Calculated properties

hexagonal InNi₃, sodium at the indium position (Na(In)), site fraction 1/6; HSE03; density of electronic states g(E) within roughly 0.4 eV on either side of the Fermi level 0.414 states/eV per atom; maximum atom-resolved spin moment 0.711 μ_B
AlCCr₂(112̄0) surface in No. 166, film thickness 7.0 Å; LDA; net magnetization 0.75 μB/atom
NbNi₂ in No. 227, titanium at the niobium position (Ti(Nb)), site fraction 1/8; OFR2 (remark: doubtful); total magnetic moment per cell 9.029 μ_B; maximum atom-resolved spin moment 0.536 μ_B
Al₈O₂₃SSc₈ in No. 1; HSE06; lattice parameter a 7.219 Å; b-axis lattice constant 7.262 Å; lattice parameter c 7.348 Å
NbO in No. 221, copper at the niobium position (Cu(Nb)), site fraction 1/12; LDA; density of electronic states g(E) within roughly 0.4 eV on either side of the Fermi level 0.435 states/eV per atom
Au₃In₂Pd₆Sb(0 0 1) surface in No. 71, film thickness 12.9 Å; PBEsol; γ_surf 1.31 J/m2
C₂SiW in No. 160; r²SCAN; E_f 0.16 eV per atom
GePRu₂Y in No. 107, neutral ruthenium vacancy (V(Ru)), supercell size: 25 atoms, reference: pure elements; rev-vdW-DF2 (remark: doubtful: it includes the strain energy of another functional's geometry); formation energy 1.42 eV